{"compound": "O-covered RuAl(110) at a coverage of 4.0 O atoms/nm², starting from the clean surface", "system": "A = 1.00 nm² per surface cell", "method": "r2SCAN+rVV10", "remark": "a rebuilt layer, which a real surface needn't reach; r2SCAN+rVV10's magnetism here may be an artefact", "mean atoms-in-molecules (AIM) Bader charge after the modification for surface Al having 1 added O in its coordination shell [e]": 2.04, "avg. Al-Ru back bond length, surface before modification, intact bonds, surface Al with 1 added O [Å]": 2.571, "average backbond length to Ru after the modification for surface Al bound to 1 of the added O (intact backbonds only) [Å]": 2.548}
{"compound": "initially clean monoclinic HfO2(-111) with 6.9 O per nm² each replaced by 2 Br", "system": "A = 1.31 nm² per surface cell", "method": "r2SCAN+rVV10", "remark": "a rebuilt layer, which a real surface needn't reach", "mean net Bader charge after modification, lifted surface Hf atoms bonded to 5 added Br atoms [e]": 2.25}